Simulation summary

| Crystal | Space group | Case | Theory | Result |
|---|---|---|---|---|
| VRh3 | Pm-3m | - | HSEsol | density of states within about 0.4 eV of the Fermi level 0.409 states/eV per atom |
| Pb2SeTe | P4/mmm | Br substituting for Se (site 1 of 2), 1 in 6 | DFT (r2SCAN) | lattice constant a 4.531 Å; lattice constant c 19.09 Å; mean distance from the doped site to its 6 nearest neighbours 3.218 Å; change in volume per atom 1.129 % |
| Ba$_3$Ca | #123 | neutral Ba-site vacancy (next to 12 Ba and 2 Ca), 32-atom host supercell | DFT (r2SCAN) | density of states within about 0.4 eV of the Fermi level 1.522 states/eV per atom |
| D024 TiPt$_3$ | - | W-for-Ti substitution (site 1 of 2), on 1 of 8 sublattice sites | r²SCAN+SOC | density of states within about 0.4 eV of the Fermi level 0.555 states/eV per atom |